DFT-r2SCAN predicts that a neutral H interstitial defect in trigonal LaIrCoO6 [P312, trigonal] (27-atom host supercell) (remark: doubtful: the average over energy may be far from the value at the Fermi level itself, and can even change the other way) has a density of states within about 0.4 eV of the Fermi level of 0.300 states/eV per atom.
DFT-HSE06 predicts that tetragonal TiNb2Ga4(101) [I4/mmm, tetragonal] (film thickness 4.2 Å) has a density of states within about 0.2 eV of the Fermi level of 0.565 states/eV per atom.
rev-vdW-DF2 gives triclinic PdSnS4 [P-1, triclinic] a bulk modulus of 45 GPa.
DFT-HSE06 gives β-KP2BiSe6 a theoretical widest gap near the Fermi level of 2.654 eV and a theoretical gap between filled and empty levels of 2.654 eV.